Computed values

With r2SCAN meta-GGA, we obtain for NiCo3Si8 (Cmmm, No. 65) an E_form of -0.4 eV/atom. Calculations on CdHg2Te3 (P-3m1, No. 164) with r2SCAN meta-GGA (remark: doubtful) yield an average DOS within approximately ±0.2 eV of the Fermi level of 0.503 states/eV per atom. Calculations on Sr2Zn3Al5 (P-4m2, No. 115) ((110) biaxial strain, ε = +1.5%) with r2SCAN-L (remark: doubtful) yield an average DOS within approximately ±0.2 eV of the Fermi level of 0.359 states/eV per atom. Calculations on CdNb2O6 (C2/m) (-3.6% biaxial strain in the (001) plane, other dimensions held) with HSE06 hybrid DFT yield a calculated minimum direct band gap of 4.691 eV and a median of the energy distribution of optical transitions of 9.294 eV. With PET-OMat-S (machine-learned potential), we obtain for Na2SiMoN4 (I-4) (on the lattice of Na2GeMoN4) a C44 of 65.87 GPa, a Poisson's ratio (Voigt–Reuss–Hill average) of 0.195, a polycrystalline longitudinal sound velocity of 6.379 km s⁻¹, a polycrystalline shear wave velocity of 3.927 km s⁻¹ and a Θ_D (elastic) of 529.1 K. Calculations on RhCoRu2Ni2 (Cm, No. 8) (at 16 GPa) with DFT (PBEsol) yield a volume of 11 A^3/atom. Calculations on In2NBi (P4/nmm, No. 129) with SevenNet-l3i5 (machine-learned potential) yield an E_form of 0.3 eV/atom. Calculations on MoNi2Ag (P4/mmm) with PET-OMat-S (machine-learned potential) yield a volume of 14 A^3/atom. Calculations on PtZn2Ge (P63/mmc) with r2SCAN meta-GGA yield a crystal density of 10.40 g cm⁻³, an average nearest-neighbor distance of 2.545 Å, a lattice parameter a of 4.295 Å, a lattice parameter c of 7.966 Å and a mean distance between the platinum site and the 11 closest atoms of 2.697 Å. Calculations on Mg2SnS2Te (P3m1) with r2SCAN meta-GGA yield an E_form of -1.0 eV/atom. Calculations on FeIn2S4 (I-4, No. 82) with HSE12 yield a largest on-site spin moment of 3.523 μ_B. Calculations on C6H5BrN2 (P-1, No. 2) (at 4 GPa) with rVV10 yield a volume of 10 A^3/atom. With r2SCAN meta-GGA, we obtain for C4H9N5 (C2/c, No. 15) ((001) biaxial strain, ε = -1%) an electron band mass of 4.01 m_0. Calculations on ZrPd6Ga (Amm2, No. 38) ((001) biaxial strain, ε = +1.5%) with HSE06 hybrid DFT yield an average DOS within approximately ±0.4 eV of the Fermi level of 0.219 states/eV per atom. Calculations on ordered Mg0.25Zn0.75Se (P3m1, No. 156) with PET-OMat-S (machine-learned potential) yield a VRH shear modulus G of 23.48 GPa, a Hill Young's modulus E_H of 61.26 GPa, a C11 of 85.96 GPa, a C12 of 39.09 GPa, a C13 of 30.35 GPa and a C33 of 98.60 GPa. Calculations on YSc2AlN4 (Pmmm, No. 47) with optB88-vdW yield an electron band mass of 0.27 m_0.